First-principles data

Calculations on a Ga atom (bonded to 5 O; 2.99 Å from the defect) at interstitial H (charge +1; as a hydroxyl; nearest metals In at 2.4 Å, Zn at 2.5 Å, Zn at 2.6 Å, In at 2.6 Å and Ga at 2.7 Å) in non-crystalline InGaZnO4 with DFT-r2SCAN (remark: such values missed their lab check; a learned potential made the glass) yield a quadrupole coupling C_Q of ⁷¹Ga of -18.1 MHz and a field-gradient asymmetry η of 0.28.